{"formula": "ZrTi3Si4", "sg": "Cmc21", "case": "+1.5% biaxial strain in the (100) plane", "xc": "PET-OMat-S (machine-learned potential)", "mean atomic volume [Å^3/atom]": 16}